First-principles data

crystal  system  functional  remark  result
amorphous TiSi2O6  one Cl2 molecule, at one cell's lowest site, centred 2.7 Å from the nearest atom of the undisturbed glass, closest contact Cl to Ti 2.76 Å, at rest  r²SCAN+rVV10  a learned potential made the glass; bonds of the glass change; for the intact gas, which may also react with the glass; counted from a lower form of the glass  net AIM charge on the molecule 0.00 e; bond length of the molecule 1.982 Å; maximum displacement d_max of any glass atom 0.70 Å; glass deformation energy E_def 0.31 eV
amorphous-phase GeS₂  one NH3 molecule, at one cell's bottleneck, in a ring of 9 Ge and 9 S atoms, centred 2.21 Å from the nearest atom of the undisturbed glass, closest contact N to Ge 2.17 Å, at the transition state  r²SCAN+rVV10  a learned potential made the glass; a lower path may be missing; the top is approximate, as no saddle converged  net AIM charge on the molecule 0.13 e; maximum intramolecular bond length d_max 1.025 Å; maximum displacement d_max of any glass atom 0.89 Å; glass deformation energy E_def 0.94 eV
x = 1.5 composition of a-SiOₓ modeled by Si₄₄O₆₆  one triplet O2 molecule, most stable site in a single supercell, center 2.82 Å from the nearest unperturbed host atom, shortest guest–host distance d(O–O) = 2.83 Å, static  r²SCAN+rVV10  the glass is a bond-switching model; the search can miss sites where the gas takes an electron or reacts  net AIM charge on the molecule -0.08 e; retained fraction of the free molecule's spin moment, m/m_free 0.96; bond length of the molecule 1.231 Å; maximum displacement d_max of any glass atom 0.08 Å; glass deformation energy E_def 0.01 eV
amorphous Na2Si2O5  one triplet O2 molecule, at one cell's lowest site, centred 2.8 Å from the nearest atom of the undisturbed glass, closest contact O to Na 2.62 Å, at rest  r²SCAN+rVV10  a learned potential made the glass; the search can miss sites where the gas takes an electron or reacts  net AIM charge on the molecule -0.06 e; retained fraction of the free molecule's spin moment, m/m_free 0.98; bond length of the molecule 1.227 Å; maximum displacement d_max of any glass atom 0.12 Å; glass deformation energy E_def 0.02 eV
amorphous GeSe2  one HF molecule, at one cell's lowest site, centred 3.02 Å from the nearest atom of the undisturbed glass, closest contact H to Se 2.25 Å, at rest  r²SCAN+rVV10  a learned potential made the glass  net AIM charge on the molecule -0.09 e; bond length of the molecule 0.954 Å; maximum displacement d_max of any glass atom 0.13 Å; glass deformation energy E_def 0.03 eV
amorphous-phase Hf₂Si₂O₅N₂  one H2O molecule, saddle-point configuration at one amorphous cell's bottleneck, nearest atom 1.69 Å from the bottleneck center in the gas-free matrix, minimum penetrant–matrix distance H–O 1.40 Å  r²SCAN+rVV10  a learned potential made the glass; bonds of the glass change; for the intact gas, which may also react with the glass; the gas reacts beyond the saddle; a lower path may be missing  net AIM charge on the molecule -0.10 e; maximum intramolecular bond length d_max 1.057 Å; maximum displacement d_max of any glass atom 1.04 Å; glass deformation energy E_def 3.55 eV; host distortion energy retained after the gas is removed 0.49 eV
amorphous SiO₂ (low density)  one NO molecule, site of lowest insertion energy in one supercell, nearest atom of the unperturbed glass 3.11 Å from its center, tightest contact N–O 2.94 Å, thermal motion neglected  r²SCAN+rVV10  the glass is a bond-switching model; the search can miss sites where the gas takes an electron or reacts  net AIM charge on the molecule 0.00 e; retained fraction of the free molecule's spin moment, m/m_free 0.99; bond length of the molecule 1.164 Å; maximum displacement d_max of any glass atom 0.06 Å; glass deformation energy E_def 0.00 eV
amorphous-phase Ga₂O₃  one N2 molecule, at one cell's bottleneck, in a ring of 6 Ga and 6 O atoms, centred 1.16 Å from the nearest atom of the undisturbed glass, closest contact N to O 2.31 Å, at the transition state  r²SCAN+rVV10  a learned potential made the glass; bonds of the glass change; for the intact gas, which may also react with the glass; a lower path may be missing  net AIM charge on the molecule -0.14 e; bond length of the molecule 1.119 Å; maximum displacement d_max of any glass atom 1.26 Å; glass deformation energy E_def 2.77 eV
P2O5-SiO2 glass with an atomic ratio Si:P of 8:1 (model composition Si₃₂P₄O₇₄)  one NO molecule, at one cell's bottleneck, in a ring of 6 Si, 2 P and 8 O atoms, centred 1.5 Å from the nearest atom of the undisturbed glass, closest contact N to O 2.16 Å, at the transition state  r²SCAN+rVV10  the glass is a bond-switching model; the search can miss sites where the gas takes an electron or reacts  net AIM charge on the molecule -0.11 e; retained fraction of the free molecule's spin moment, m/m_free 0.99; bond length of the molecule 1.179 Å; maximum displacement d_max of any glass atom 0.91 Å; glass deformation energy E_def 0.49 eV
BSG dielectric containing four boron atoms per 15 silicon atoms (represented by Si₃₀B₈O₇₂)  one triplet O2 molecule, at one cell's bottleneck, in a ring of 8 Si, 2 B and 10 O atoms, centred 1.85 Å from the nearest atom of the undisturbed glass, closest contact O to O 2.44 Å, at the transition state  r²SCAN+rVV10  the glass is a bond-switching model; the search can miss sites where the gas takes an electron or reacts  net AIM charge on the molecule -0.04 e; retained fraction of the free molecule's spin moment, m/m_free 0.98; bond length of the molecule 1.225 Å; maximum displacement d_max of any glass atom 0.63 Å; glass deformation energy E_def 0.45 eV